{"formula": "Y2Sc2Ga2O", "sg": "I4/mmm", "xc": "HSE06", "D_calc [g/cc]": 4.93, "energy above the convex hull of competing phases [meV atom⁻¹]": -55}
{"formula": "MoTeS", "sg": "P3̄m1", "xc": "perturbation theory (r²SCAN)", "ε_inf specified in the AMSET settings": 14.2}
{"formula": "NaGd₂Te₃", "sg": "Immm", "case": "temperature: 300", "xc": "Boltzmann equation in PET-OMat, on a structure that the potential relaxed and DFT didn't", "mean relative phonon linewidth at 300 K (BTE, machine-learning potential) [%]": 2.79, "off-diagonal share of the lattice thermal conductivity at 300 K in an MLIP-based BTE calculation [%]": 1.74, "proportion of heat-carrying phonon scattering due to 4-phonon interactions at 300 K (Peierls-Boltzmann equation, machine-learning force field) [%]": 13.9, "cutoff MFP giving half of the total lattice thermal conductivity at 300 K by the BTE with a machine-learned force field [nm]": 47.3}
{"formula": "zinc chromate (ZnCrO₄)", "sg": "Cmcm", "xc": "DD-RSH-CAM with spin-orbit coupling", "calculated lowest direct band-to-band transition energy minus band gap in DD-RSH-CAM [eV]": 0.00}
{"formula": "Ca2P2Se6", "sg": "P21/c", "xc": "perturbation theory (r²SCAN)", "ε_inf specified in the AMSET settings": 6.1}
{"formula": "Ga2SnTe", "sg": "I-42d", "xc": "HSE06", "κ_lat (a axis, 300 K, HSE06 BTE) [W/m-K]": 8.72, "κ_ph,b (300 K, HSE06 BTE) [W/m-K]": 8.72, "BTE-predicted c-direction phonon thermal conductivity κ_ph at 300 K in HSE06 [W/m-K]": 7.67, "Λ at κ_cum/κ_L = 0.5 (HSE06 phonon BTE, 300 K) [nm]": 189.2, "average isotopically pure lattice thermal conductivity at 300 K (BTE, HSE06) [W/m-K]": 8.50, "Γ_4ph/Γ_total of heat-carrying modes (300 K, BTE, HSE06) [%]": 12.0}
{"formula": "CsTe₄", "sg": "P2₁/c", "xc": "r2SCAN", "lattice thermal conductivity along the a axis at 300 K from the Boltzmann transport equation with r2SCAN [W/m-K]": 0.31, "lattice thermal conductivity along the b axis at 300 K (BTE, r2SCAN) [W/m-K]": 0.36, "κ_L along c at 300 K (r2SCAN-BTE) [W/m-K]": 0.28, "phonon MFP at 50% of cumulative κ_L at 300 K from the Boltzmann transport equation with r2SCAN [nm]": 9.9, "mean κ_lat at 300 K with no phonon–isotope scattering (r2SCAN phonon BTE) [W/m-K]": 0.32, "four-phonon contribution to the total scattering rate of heat-carrying phonons at 300 K (BTE, r2SCAN) [%]": 10.4}
{"formula": "beta-magnesium silicide", "xc": "HSEsol, of the electrons alone, at long wavelengths", "refractive index anisotropy (Δn)": 0.000, "refractive index (RI)": 3.594, "experiment": "refractive index 4 (at 550 nm, approximate value)"}
{"formula": "Li₃Nb₁₂O₃₁", "sg": "Pm", "xc": "r2SCAN", "max. atomic moment [Bohr magnetons]": 0.18, "spontaneous magnetization [T]": 0.00, "lowest energy among non-FM spin configurations, referenced to FM [meV per magnetic atom]": -77}
{"formula": "UAlGe2", "sg": "P4/mmm", "xc": "r2SCAN", "G-modulus [GPa]": 62, "elastic modulus [GPa]": 152}
{"formula": "Zn₄TeSe₂S", "sg": "I4̄2m", "xc": "HSE06", "calculated min. direct gap [eV]": 2.33, "D_calc [g/cc]": 5.09, "energy above the convex hull of competing phases [meV atom⁻¹]": 22}
{"formula": "Ba₂TaO₄", "sg": "I4/mmm", "xc": "r2SCAN", "B_0 [GPa]": 124}